When an atomically thin sheet of Se2 Te2 V1 W1 (+6% uniaxial strain along a shortest lattice vector, other dimensions held) is calculated with r2SCAN+rVV10 (remark: doubtful), the work function φ is 4.97 eV.